Simulation summary

| Formula | System | Functional | Remark | Barrier height measured from the adsorbed state [eV] | ΔE‡ relative to the separated reactants [eV] |
|---|---|---|---|---|---|
| a-SiO<sub>2</sub> with an OH site density of 4.1 sites/nm² | reaction O-H* + Ge2H6 → O-GeH2(GeH3)* + H2, cell footprint 1.45 nm² | optB88-vdW//r²SCAN+rVV10 | r2SCAN+rVV10 missed its lab check on barriers; one patch of a glass that a learned potential made; the slab has a lower form | 1.67 | 0.94 |